First-principles data

| Crystal | Space group | Case | Theory | Result |
|---|---|---|---|---|
| triclinic Nb$_{2}$O$_{13}$Se$_{4}$ | P1 | - | r2SCAN+rVV10 | bulk modulus K 43 GPa |
| hexagonal InAuO$_{2}$ | P6$_{3}$/mmc | - | HSE06 hybrid DFT | computed minimum direct band gap 2.47 eV |
| CdAlSbS | Pmn21 | - | r2SCAN+rVV10 | bulk modulus K 57 GPa |
| Nb6Si5 | Ibam | (010) surface | r2SCAN meta-GGA | surface energy per unit area 2.07 J/m2 |